r²SCAN+rVV10 run on Cs2 I6 Na1 Sm1 (Fm-3m) finished: mean Bader basin volume (Cs) = 45.1 Å³, mean Bader basin volume (Na) = 9.3 Å³, mean Bader basin volume (Sm) = 18.9 Å³, mean Bader basin volume (I) = 55.3 Å³